Computed values

reaction of RhCl₃ with HCOOH to form Rh(HCOO)Cl₂ and HCl in the gas phase by r2SCAN-D4//ωB97X-D3(BJ) (remark: the same calculation in ωB97M-V missed its lab check on activation energies; a ground state's spin is unsure) → H(TS) − H(separated reactants) at 298 K on the triplet (S = 1) surface -41.6 kJ mol⁻¹